Q: What does r2SCAN+SOC give for Cu₂CdSnSTe₃ (Cm) (under 1 GPa) (remark: doubtful: the gap is so narrow that the bands may be crossed or inverted)?
A: The calculated band gap E_g is 0.12 eV.

Task: estimate the HSE06 result for Pt₃Ga (Fmmm).
Answer: calculated band gap E_g 0.00 eV

Task: estimate the PBEsol+DMFT result for Ni2In2SnSb (P-4m2) (on the lattice of Au2In2SnSb).
Answer: calculated band gap E_g 0.00 eV

Q: What does r²SCAN give for baddeleyite-type TiO2 (P21/c) (+3% shear strain between [100] and [010])?
A: The calculated band gap E_g is 2.70 eV.
When unstrained TiO2 (phase not stated) is measured, the band gap is 3.05 eV (at T above 800 K).

Task: estimate the LDA result for TiZrMoIr (F-43m) (on the lattice of TiTaMoIr).
Answer: calculated band gap E_g 0.00 eV

Task: estimate the HISS result for MgZn₅S₂Te₄ (Cm).
Answer: calculated band gap E_g 2.66 eV

Q: What does WC give for La₂AlSi (Amm2)?
A: The calculated band gap E_g is 0.00 eV.

Task: estimate the MS-PBEl result for SrAuSb (P6̄m2).
Answer: calculated band gap E_g 0.00 eV

Q: What does HSE06+D3 give for ordered Zr₀.₅Ti₀.₅Br₄ (P2)?
A: The calculated band gap E_g is 3.10 eV.

Q: What does WC give for TiTaHfAl₅ (P4/mmm)?
A: The calculated band gap E_g is 0.00 eV.

Q: What does GGA-PBEsol give for ordered GeS₀.₅Se₁.₅ (P1̄) (at the lattice parameters of Hf₂SSe₃)?
A: The calculated band gap E_g is 0.00 eV.

Q: What does LMBJ give for PbCd₄Se₅ (Imm2) ([100], [010] shear strain component = +5.4%)?
A: The calculated band gap E_g is 2.07 eV.

Task: estimate the r²SCAN result for CuYIn (P6₃/mmc).
Answer: calculated band gap E_g 0.00 eV

Task: estimate the r²SCAN result for Mn₃Sn (P4mm).
Answer: calculated band gap E_g 0.00 eV
Experimentally, Mn3Sn (P63/mmc) has a band gap of 0 eV (a metal, no gap).

Q: What does GGA-PBEsol give for LiAg2La3O6 (C2/m)?
A: The calculated band gap E_g is 3.08 eV.

Task: estimate the HSE06 result for YAl3C3 (P63/mmc).
Answer: calculated band gap E_g 0.61 eV

Q: What does RS-DDH give for ordered Sr₀.₂₅Ca₀.₇₅O (Pm3̄m) ((001) plane strained biaxially by +3%)?
A: The calculated band gap E_g is 5.83 eV.

Q: What does optB88-vdW give for AgInSe2 (R-3m) (+0.75% biaxial strain in the (11-20) plane)?
A: The calculated band gap E_g is 0.00 eV.
In the lab, unstrained AgInSe2 (I-42d) shows a band gap of 1.18 eV.

Task: estimate the rSCAN result for YZrZn₄ (F4̄3m) (at the lattice parameters of YZrAl₄).
Answer: calculated band gap E_g 0.00 eV

Q: What does HSE06 give for IrC (P63/mmc) (on the lattice of IrB)?
A: The calculated band gap E_g is 0.00 eV.

Task: estimate the GW (G0W0 from HSE06) result for CsRbSn₂O₃ (R3̄m) (under 4.5 GPa).
Answer: calculated band gap E_g 1.89 eV

Q: What does LDA (VWN) give for ferroelectric orthorhombic HfO₂?
A: The calculated band gap E_g is 4.27 eV.
Experimentally, HfO2 (phase not stated) has a band gap of 5.65 eV (indirect).

Q: What does HSE06 give for K₂CdSnS₄ (I4̄2m) (under biaxial strain of +1.5% in the (110) plane, other dimensions fixed)?
A: The calculated band gap E_g is 3.11 eV.
Experimentally, unstrained K2CdSnS4 (monoclinic) has a band gap of 2.2 eV.

Q: What does HSE06 give for MgYScHfO6 (R3) (-3.6% biaxial strain in the (0001) plane)?
A: The calculated band gap E_g is 6.35 eV.

Q: What does LDA give for rock-salt TiC ([001] axis strained uniaxially by +0.75%)?
A: The calculated band gap E_g is 0.00 eV.

Q: What does HSE03 give for Hg3Sn2Se4Te (R3m)?
A: The calculated band gap E_g is 0.00 eV.

Q: What does r²SCAN give for Mg₂HfIn (P4/mmm)?
A: The calculated band gap E_g is 0.00 eV.

Task: estimate the HSE06 result for ordered In₀.₂Ga₀.₄Al₀.₄N (I4̄m2).
Answer: calculated band gap E_g 2.67 eV

Task: estimate the GGA-PBEsol result for LuTlS2 (R-3m) (on the lattice of LuTlSe2).
Answer: calculated band gap E_g 1.14 eV

Task: estimate the HSE06 result for ZrAuGa (P63mc).
Answer: calculated band gap E_g 0.00 eV

Task: estimate the GGA-PBEsol result for PdPbF₆ (R3̄).
Answer: calculated band gap E_g 1.60 eV

Q: What does vdW-DF3-opt1 give for RhPdAs (F4̄3m)?
A: The calculated band gap E_g is 0.00 eV.